crystal	symmetry	system	theory	result	experiment
Ir3Pd	Pmmn	on the lattice of Co3Pd	DFT (r2SCAN)	Debye temperature ΘD from the average sound velocity 460.0 K	-
arsenic triselenide	P-3m1	-	rev-vdW-DF2	single-crystal elastic constant C33 46.71 GPa; single-crystal elastic constant C44 9.56 GPa; polycrystalline Poisson's ratio ν (Hill average) 0.285	As2Se3 (amorphous): Poisson's ratio = 0.29